First-principles data

With HSE06+SOC, we obtain for holes in HfSnO4 (Cmmm) a thermoelectric power (TEP) at 600 K with doping of 1e+18 per cubic centimetre of 658 μV/K, a thermoelectric power (TEP) at 600 K with doping of 1e+19 per cubic centimetre of 460 μV/K, a thermoelectric power (TEP) at 600 K with doping of 1e+20 per cubic centimetre of 266 μV/K and a thermoelectric power (TEP) at 600 K with doping of 1e+21 per cubic centimetre of 109 μV/K.